Calculated properties

Within HSEsol, Al5P2As3 (space group R3m) is found to have a calculated bandgap of 1.95 eV. A sheet of GaTe was studied in DFT-PBEsol, where its IP equals 4.99 eV. W3MoS8 (space group R3m) was studied in DFT-PBEsol, where its reciprocal of the direction-averaged inverse hole effective mass equals 0.678 m₀. The point defect H(i)^{×} in In3AlO6 (space group R3) (40-atom simulation cell) was studied in DFT-PBE, where its largest host-atom relaxation distance equals 0.240 Å. Within DFT-PBEsol, Ga2PSb (space group I-42d) (remark: doubtful) is found to have a mean clamped-ion dielectric constant of 14.35 and a zero-frequency electronic refractive index (directional average) of 3.788. Within DFT-r2SCAN, Bi substituting for Sn in SnSi5Ge6 (space group P3m1) (1 in 4) is found to have a unit-cell edge length a of 3.982 Å, a c of 19.82 Å, a mean dopant–neighbour distance over the 4 closest atoms of 2.687 Å and a ΔV/V (per-atom volumes) of 0.680 %. Within WC, the point defect Hf(Zr) in CuZrSiAs (space group P4/nmm) (1 of 8 replaced) is found to have a density of states N(E) averaged over approximately E_F ± 0.4 eV of 0.184 states/eV per atom. a (001)-oriented Bi2GaIn surface (space group P4_2/nmc) (film thickness 4.9 Å) was studied in PW91, where its WF equals 4.40 eV.